We ran HSE12 on a (112̄0)-oriented SrRuGe₃ surface in P6₃/mmc (12.3 Å thick film) (remark: doubtful: it includes the strain energy of another functional's geometry) and found that its γ_surf is 1.26 J/m².

We ran MS0 on a neutral vacancy on the S sublattice (next to 2 Cd and 3 Pb) in Pb₃CdS₄ in Imm2 (supercell size: 24 atoms) and found that its calculated widest gap in the density of states around EF is 0.767 eV and its calculated HOMO-LUMO gap is 0.767 eV.

When substitutional Ag on the Au site in Nb₆RuAu in Pm3̄ (substituted fraction x = 1/4) is calculated with r²SCAN+SOC, the ΔE_sub is 1.46 eV.

When a sheet of SbAsO3 is calculated with LDA, the calculated widest gap in the density of states around EF is 4.046 eV and the calculated HOMO-LUMO gap is 4.046 eV.

We ran SevenNet-l3i5 (machine-learned potential) on VWMoRu in F4̄3m and found that its min. optical phonon freq. at Γ (imag. as negative) is 34.78 cm-1.

When the (11-20) surface of Cd4S3Te in R3m (8.5 Å film) is calculated with SG4 (remark: doubtful: it includes the strain energy of another functional's geometry), the γ_surf is 0.26 J/m².

When Sr₂SO₅ in C2 is calculated with LAK (remark: doubtful: the cell and its end members may not have kept one structure), the mixing energy relative to SrS₃ and SrO₃ in the Aea2 structure is -283.2 meV atom⁻¹.

When Si3Ge2C in Cmc21 is calculated with HSEsol, the calculated bandgap is 1.41 eV.

We ran r2SCAN on a (100)-oriented Ga₅Al₇ surface in C2/m (6.6 Å thick film) (remark: doubtful) and found that its density of states N(E) averaged over approximately EF ± 0.2 eV is 0.448 states/eV per atom.

When a (001)-oriented ScNi₄As₂ surface in P4₂/mnm (7.4 Å thick film) is calculated with HSE06 (remark: doubtful: it includes the strain energy of another functional's geometry), the γ_surf is 1.71 J/m².

We ran PBEsol on a (001)-oriented RaTe surface in Fm3̄m (10.7 Å thick film) and found that its γ_surf is 0.27 J/m².

We ran OFR2 on a neutral vacancy on the Ge sublattice in Cr3Si-type V₃Ge (in the vanadium-rich limit, using a cell of 32 atoms) (remark: doubtful: it includes the strain energy of another functional's geometry) and found that its E_form is 3.47 eV.

When MgZn₅STe₅ in Pm is calculated with PBEsol, the hole effective mass (harmonic mean over directions) is 0.220 m₀.

When RbAg₂AuSe₂ in C2/m is calculated with HSE06, the Ag–neighbour distance averaged over the 2 closest atoms is 2.519 angstrom and the Au–neighbour distance averaged over the 2 closest atoms is 2.450 angstrom.

We ran r²SCAN+rVV10 on Tl₂MnGeCl₆ in R3̄ (remark: not the ground state) and found that its maximum local spin moment is 4.521 μ_B.

We ran r²SCAN+SOC on Au6Cu in P4/mmm and found that its density of states N(E) averaged over approximately EF ± 0.4 eV is 0.265 states/eV per atom.